First-principles data

| compound | space group | system | functional | result |
|---|---|---|---|---|
| monoclinic Mg6FePd5In2 | C2/m | middle dopant–dopant configuration | PET-OMat-S (machine-learned potential) | pair binding energy (negative = bound) 0.067 eV |
| orthorhombic SrCa2In2Ge | Cmcm | (0 1 0) surface plane, slab thickness = 17.5 Å | HSE | calculated bandgap 0.00 eV |
| trigonal Ta2W | P-3m1 | - | GGA-PBEsol | calculated bandgap 0.00 eV |
| tetragonal Ni9Zn2Sb | P4/mmm | Pb_Sb center, substitution level 1/4 | r2SCAN+rVV10 | substitution energy E_sub 1.34 eV |